Simulation summary

When a slab model of the (001) surface of Ti₂Rh₃ (~8 Å thick, outermost Rh replaced by Co) is calculated with r²SCAN (remark: doubtful), the magnetic moment is 0.2 μB per atom. We ran PBEsol on a slab model of the (0001) surface of MnAu₃ (~9 Å thick, outermost Au replaced by Cu) and found that its magnetic moment is 1.1 μB per atom. When a slab model of the (112̄0) surface of V₃PO₇ (thickness ≈ 8 Å, indices referred to the ordered cell, Ti substituted for the outermost V) is calculated with HISS, the magnetic moment is 0.5 μB per atom. We ran r2SCAN+SOC on the MnAgAl₂(1 1 0) surface (P4/mmm, no. 123) (film thickness 3.9 Å) and found that its magnetic moment is 0.9 μB per atom. When the Cs₂RbFeF₆(1 1 0) surface (Fm3̄m, no. 225) (film thickness 6.5 Å) is calculated with PBEsol, the magnetic moment is 0.5 μB per atom. We ran HISS on the wolframite-type iron(III) vanadate(0 0 1) surface (film thickness 4.8 Å) (remark: not the ground state) and found that its magnetic moment is 0.8 μB per atom. We ran MGGAC on La2Ni2FeRuAl4 (P-4m2) and found that its magnetic moment is 0.2 μB per atom. When the SrLaNiO₄(1 0 0) surface (I4mm, no. 107) (film thickness 9.5 Å) is calculated with optPBE-vdW, the magnetic moment is 0.1 μB per atom. When the Fe₃CoPt₄(1 1 0) surface (P4/mmm, no. 123) (film thickness 3.8 Å) is calculated with PBEsol, the magnetic moment is 1.6 μB per atom. When the Sr₃Co₂O₄Cl₂(1 0 1) surface (I4/mmm, no. 139) (film thickness 7.6 Å) is calculated with HSE06 (remark: doubtful: the run may have ended in a false, metastable or unconverged electronic or spin state), the magnetic moment is 0.4 μB per atom. We ran mBEEF on the CoNi₅(0 0 1) surface (P2/m, no. 10) (film thickness 18.0 Å) and found that its magnetic moment is 0.9 μB per atom. When the HfTiMnRh(1 1 0) surface (P4mm, no. 99) (film thickness 10.9 Å) is calculated with r2SCAN+rVV10 (remark: doubtful), the magnetic moment is 0.3 μB per atom. When the Co₃PtPd(112̄0) surface (R3m, no. 160) (film thickness 7.9 Å) is calculated with LDA, the magnetic moment is 1.2 μB per atom. When ZrTi₄Co (P4/mmm, no. 123) is calculated with HSE06, the magnetic moment is 0.1 μB per atom. We ran HSE12s on the CrNbCN(112̄0) surface (R3m, no. 160) (film thickness 7.6 Å) and found that its magnetic moment is 0.5 μB per atom. We ran SOGGA on the Hf₂CrSi₂(1 0 0) surface (P4/mbm, no. 127) (film thickness 16.0 Å) and found that its magnetic moment is 0.2 μB per atom. When the Eu₂PBr(101̄0) surface (R3̄m, no. 166) (film thickness 6.1 Å) is calculated with PBEsol, the magnetic moment is 3.5 μB per atom. When the corundum-type vanadium trioxide(112̄0) surface (film thickness 4.8 Å) is calculated with HISS, the magnetic moment is 0.8 μB per atom. When the FeIrB(0 1 0) surface (Fdd2, no. 43) (film thickness 9.7 Å) is calculated with HSE06, the magnetic moment is 1.0 μB per atom. We ran LDA on the ScVO₃(101̄1) surface (R3̄, no. 148) (film thickness 8.5 Å) and found that its magnetic moment is 0.4 μB per atom. We ran HSE06 on VTlF₂ (R3̄m, no. 166) and found that its magnetic moment is 0.8 μB per atom. When the (11-20) surface of Fe3Co5 (P3m1) (3.7 Å film) is calculated with PBEsol, the magnetic moment is 2.2 μB per atom. We ran r²SCAN on CrTaF6 (P4/mmm) and found that its magnetic moment is 0.2 μB per atom. We ran HSEsol on the (11-20) surface of FeCo3Pd2 (P3m1) (7.8 Å film) and found that its magnetic moment is 1.6 μB per atom.